DFT results

SevenNet-0 (machine-learned potential) predicts that Sc2BGe2 [I4/mmm] (remark: doubtful: it relaxed to a cell whose proportions differ from the given one's by over 8%) has a stiffness matrix element C44 of 1.01 GPa and a Hill-averaged Poisson ratio of 0.425. PBEsol predicts that In7N2P3As2 [Cm] (-1.5% biaxial strain in (010), no Poisson relaxation) has a strain energy of 5.996 meV/atom and a mean in-plane normal stress in the tension-positive convention of -2.817 GPa. HSE06 predicts that ZrTi3Se8 [P-4m2] has a theoretical VBM–CBM gap of 0.0 eV. PBE gives Ca2N (calcium subnitride) [R-3m] a basal-plane resistivity scaling figure of merit (ρ_0λ) of 22.45 10⁻¹⁶ Ω m² and a ρλ figure of merit for c-axis transport of 262.4 10⁻¹⁶ Ω m². HSE06@PBE predicts that K2AgGaCl6 [Fm-3m] (-0.5% (111) biaxial strain) has a theoretical E_g^dir of 2.041 eV. SCAN predicts that SiC (carborundum) [R-3m] has a theoretical E_g^dir of 2.121 eV. As measured, SiC (cubic, F-43m) has a smallest direct gap of 6.0 eV (300 K). PBEsol gives Ga5AlP6 [Cm] a ⟨d⟩ from the P site to its 4 NNs of 2.357 Å. PET-OMat-S (machine-learned potential) predicts that VW3Si8 [Immm] has a V/N of 14 Å³ per atom. revPBE gives InGa2N3 [P63mc] (remark: doubtful: it includes the strain energy of another functional's geometry) an enthalpy of formation of 0.0 eV atom⁻¹. LDA predicts that CaRu2ZrO6 [R32] (at 10 GPa) has a total magnetic moment per atom of 0.0 μB per atom. PBEsol gives HfTi2TaSi4 [Pmmm] (at 16 GPa) a V/N of 14 Å³ per atom. LDA predicts that ZrTi4N5 [C2/m] (uniaxial ε_[010] = -3%, ε_⊥ = 0) has a DOS within ~0.2 eV of E_F of 0.379 states/eV per atom.